{"formula": "Cu4MnNiGe2S8", "sg": "Amm2", "xc": "r2SCAN", "total magnetic moment per atom [μ_B/atom]": 0.39}
{"formula": "Y6O6TeS2", "sg": "P-31m", "xc": "HSE06", "computed energy gap [eV]": 3.03}